At the PBE0-D3(BJ)/SMD//B3LYP-D4 level, the Si-O bond-breaking step in the etching of borosilicate glass by aqueous H₃PO₄ + H₃O⁺ (cluster model Si(OH)₃-OB(OH)₂) (3 further explicit waters, etchant at 1 mol/L, its parts already together, associative path) (remark: this method missed its lab check) shows a Gibbs free energy of the reactant complex relative to the separated reactants at 25 °C of 20.8 kJ/mol, a ΔG_TS1 relative to the sum of the isolated reactants (Si–O bond making, T = 25 °C) of 59.7 kJ/mol, a free-energy difference at 25 °C (first intermediate, an adduct, minus separated reactants) of 44.2 kJ/mol, a ΔG(separated reactants → TS2) at 25 °C (H transfer) of 60.7 kJ/mol, a ΔG(separated reactants → adduct Int2) at 25 °C of 56.8 kJ/mol and a relative Gibbs energy of TS3 (Si-O scission, 25 °C, separated reactants = 0) of 61.1 kJ/mol.

At the PBE0-D3(BJ)/SMD//B3LYP-D4 level, In–N bond scission in In(NH₂)₂(NH₃)-NHIn(NH₂)₂(NH₃), a molecular model of InN, via acidic hydrolysis with H₃O⁺ in water (3 further explicit waters, etchant at 1 mol/L, hydrolysis) (remark: this method missed its lab check; includes the metal's uptake of water; the metal may hold too few waters; forms with a further bridge, which can be much lower, were left out) shows a Gibbs free energy of the reactant complex relative to the separated reactants at 25 °C of -325.1 kJ/mol, a ΔG(separated reactants → TS) at 25 °C for In–N rupture of -251.3 kJ/mol and a ΔG of the product complex vs. separated reactants (25 °C) of -289.5 kJ/mol.

According to r2SCAN-D4/SMD//B3LYP-D4, the aqueous cleavage of the Si-O bond of Si(OH)-O at a corner of the cube Si8O12, whose other corners bear H (a cluster model of SiO2) by HF with H3O⁺ (3 further explicit waters, etchant at 1 mol/L, its parts already together, associative path) (remark: this method missed its lab check) has a Gibbs free energy of the reactant complex relative to the separated reactants at 25 °C of 30.1 kJ/mol, a relative Gibbs energy of TS1 (Si-F bond forming and H transfer, 25 °C, separated reactants taken as zero) of 72.7 kJ/mol, a free energy ΔG of the reaction intermediate referenced to infinitely separated reactants (adduct, 25 °C) of 64.6 kJ/mol and a ΔG of the product complex vs. separated reactants (25 °C) of 9.7 kJ/mol.

At the ωB97M-V/SMD//B3LYP-D4 level, the aqueous oxidation of the Si-Si bond of SiHF-Si on an edge of a ten-atom cage cut from silicon and capped with H, as on a (100) face (a cluster model of silicon) by H2O2 with F⁻ (3 further explicit waters, etchant at 1 mol/L, its parts already together, multistep oxidation) (remark: this method missed its lab check) shows a Gibbs free energy of the reactant complex relative to the separated reactants at 25 °C of 13.3 kJ/mol, a free-energy difference at 25 °C (first intermediate, an adduct, minus separated reactants) of 15.0 kJ/mol, a Gibbs free energy change from the isolated reactants to the second transition state (involving 2 H transfers) at 25 °C of 27.5 kJ/mol, a ΔG(separated reactants → adduct Int2) at 25 °C of 14.0 kJ/mol, a Gibbs energy of the third transition state relative to the separated reactants (2 Si-O bonds form, Si-Si breaks and O-O breaks, 25 °C) of 64.1 kJ/mol and a ΔG of the product complex vs. separated reactants (25 °C) of -510.5 kJ/mol.

According to PBE0-D3(BJ)/SMD//B3LYP-D4, Si-O scission by HF₂⁻(aq) in Si(C₂H₅)(CH₃)₂-OSiH₃ (silylated oxide/low-k cluster model) (3 further explicit waters, etchant at 1 mol/L, associative path) (remark: this method missed its lab check) has a Gibbs free energy of the reactant complex relative to the separated reactants at 25 °C of 25.7 kJ/mol, a ΔG_TS1 relative to the sum of the isolated reactants (Si–F bond making, T = 25 °C) of 96.8 kJ/mol, a free energy ΔG of the reaction intermediate referenced to infinitely separated reactants (adduct, 25 °C) of 88.3 kJ/mol, a ΔG(separated reactants → TS2) for Si–O bond cleavage with transfer of hydrogen at 25 °C of 90.6 kJ/mol and a ΔG of the product complex vs. separated reactants (25 °C) of 30.2 kJ/mol.

At the LC-ωPBE-D3(BJ)/SMD//B3LYP-D4 level, the reaction of Si(OH)F₂-NHSiH₃ (cluster model of silicon nitride) with HO₂⁻ in water that cleaves the Si-N bond of the cluster while leaving the O-O bond of HO₂⁻ intact (3 further explicit waters, etchant at 1 mol/L, associative path) (remark: this method missed its lab check) shows a Gibbs free energy of the reactant complex relative to the separated reactants at 25 °C of -26.7 kJ/mol, a ΔG_TS1 relative to the sum of the isolated reactants (Si–O bond making, T = 25 °C) of 18.5 kJ/mol, a free-energy difference at 25 °C (first intermediate, an adduct, minus separated reactants) of -31.5 kJ/mol, a ΔG(separated reactants → adduct Int2) at 25 °C of 0.9 kJ/mol, a ΔG(TS3, H transfer) vs. separated reactants at 25 °C of 9.9 kJ/mol and a ΔG(INT3, adduct) vs. separated reactants at 25 °C of 9.4 kJ/mol.

At the ωB97M-V/C-PCM//B3LYP-D4 level, the aqueous cleavage of the Si-H bond of SiH2(SiH3)-H (a cluster model of silicon) by water (helped by NH3) (3 further explicit waters, etchant at 1 mol/L, associative path) (remark: this method missed its lab check) shows a Gibbs free energy of the reactant complex relative to the separated reactants at 25 °C of 36.2 kJ/mol, a relative Gibbs energy of TS1 (Si-O bond forming and H transfer, 25 °C, separated reactants taken as zero) of 77.6 kJ/mol, a free energy ΔG of the reaction intermediate referenced to infinitely separated reactants (adduct, 25 °C) of 72.6 kJ/mol, a Gibbs energy of the second transition state relative to the separated reactants (Si-N forms, Si-H breaks and H transfer, 25 °C) of 92.8 kJ/mol and a ΔG of the product complex vs. separated reactants (25 °C) of -25.5 kJ/mol.

At the r2SCAN-D4/SMD//B3LYP-D4 level, the aqueous cleavage of the Si-H bond of Si-H on the dimer of a nine-atom cage cut from Si(100) and capped with H (a cluster model of silicon) by water (helped by NH3) (3 further explicit waters, etchant at 1 mol/L, associative path) (remark: this method missed its lab check) shows a Gibbs free energy of the reactant complex relative to the separated reactants at 25 °C of 29.8 kJ/mol, a relative Gibbs energy of TS1 (Si-O bond forming and H transfer, 25 °C, separated reactants taken as zero) of 70.6 kJ/mol, a free energy ΔG of the reaction intermediate referenced to infinitely separated reactants (adduct, 25 °C) of 60.5 kJ/mol, a ΔG‡ of TS2 measured from the separated reactants at 25 °C (Si–H scission and 2 H transfers) of 90.0 kJ/mol and a ΔG of the product complex vs. separated reactants (25 °C) of -34.9 kJ/mol.